Calculated properties

Compound; Symmetry; Case; Functional; Remark; Surface energy [J/m2]
Zr2BN; Cmcm; (001) surface plane, 9.5 Å film; r2SCAN; -; 2.57
PdAg5; Cmmm; (100) surface plane, 8.1 Å film; HSE12; doubtful: it includes the strain energy of another functional's geometry; 0.92
CrMnAl; I4mm; (100) surface plane, 5.7 Å film; PBEsol; doubtful: the cell's symmetry or starting geometry may have kept it from a lower structure; 3.20
UAsS; P4/nmm; (100) surface plane, 3.8 Å film; LDA; doubtful: it includes the strain energy of another functional's geometry; 1.25
ordered CdS0.4Te0.6; Imm2; (100) surface plane, 4.4 Å film; r2SCAN+SOC; doubtful: it includes the strain energy of another functional's geometry; 0.26
tetragonal caesium pertechnetate; -; (100) surface plane, 9.0 Å film; HSE06; -; 0.19
CaYZn4; Immm; (100) surface plane, 4.4 Å film; PBEsol; -; 1.06
Mo2Co3Si4; Imm2; (100) surface plane, 7.7 Å film; MACE-MPA-0 (machine-learned potential); -; 1.98
HfAgGe2; P4/nmm; (100) surface plane, 7.7 Å film; PET-MAD-S 1.6 (machine-learned potential); -; 1.63
MoCr; Pm-3m; (110) surface plane, 10.5 Å film; MS-PBEl; doubtful: it includes the strain energy of another functional's geometry; 3.16
Co2ZnAl3; P4/mmm; (110) surface plane, 6.1 Å film; SevenNet-0 (machine-learned potential); -; 1.56
Rh2Cu2Zn3; R-3m; (0001) surface plane, 18.1 Å film; LDA; doubtful: it includes the strain energy of another functional's geometry; 1.71